First-principles data

At the HISS level, interstitial C near the nitrided SiO2/4H-SiC(11-20) interface (depth 0.9 Å in 4H-SiC (interface 2), coordination 1C+2Si for q = +2, 4Si for q = -2) (remark: one site in one model; shallow levels aren't counted; the defect moves or rebonds away from this site) shows an equilibrium defect charge at E_F − E_V = 0, referenced to the 4H-SiC valence band of 1 e and a stable charge q for a Fermi energy at the 4H-SiC conduction-band edge of -2 e.